DFT results

- nickel manganese nitride NiMn₃N₄ (space group Pm3̄m, No. 221): r2SCAN largest atomic magnetic moment 3.23 Bohr magnetons, net magnetization 0.35 T, absolute DOS spin polarization at EF 1 %
- cobalt manganese oxide Co₂Mn₅O₈ (space group P2₁, No. 4): r²SCAN+U largest atomic magnetic moment 3.97 Bohr magnetons, net magnetization 0.41 T, energy of the lowest non-ferromagnetic order relative to the ferromagnetic state -89 meV per magnetic atom
- Bi2MnO4 (space group P4/ncc): r²SCAN+U largest atomic magnetic moment 4.00 Bohr magnetons, net magnetization 0.00 T, energy of the lowest non-ferromagnetic order relative to the ferromagnetic state -82 meV per magnetic atom
- Cs2Rb6Pd (space group P-3m1): r²SCAN+rVV10 (remark: the magnetic order is undecided) largest atomic magnetic moment 0.03 Bohr magnetons, net magnetization 0.01 T, absolute DOS spin polarization at EF 4 %
- MgNiB8O14 (space group Amm2): r²SCAN+U largest atomic magnetic moment 1.72 Bohr magnetons, net magnetization 0.00 T, energy of the lowest non-ferromagnetic order relative to the ferromagnetic state -2 meV per magnetic atom
- bismuth nickel oxide Bi₄Ni₂O₉ (space group P2₁/c, No. 14): r²SCAN+U largest atomic magnetic moment 1.69 Bohr magnetons, net magnetization 0.00 T, energy of the lowest non-ferromagnetic order relative to the ferromagnetic state -37 meV per magnetic atom
- copper platinum oxide CuPtO₂ (space group Pmmm, No. 47): r²SCAN+U (remark: the magnetic order is undecided) largest atomic magnetic moment 0.44 Bohr magnetons, net magnetization 0.00 T, absolute DOS spin polarization at EF 0.00 %, energy of the lowest non-ferromagnetic order relative to the ferromagnetic state -2 meV per magnetic atom
- sodium lead nickel oxide Na₂PbNiO₄ (space group P2/c, No. 13): r²SCAN+U largest atomic magnetic moment 1.70 Bohr magnetons, net magnetization 0.00 T, energy of the lowest non-ferromagnetic order relative to the ferromagnetic state -1 meV per magnetic atom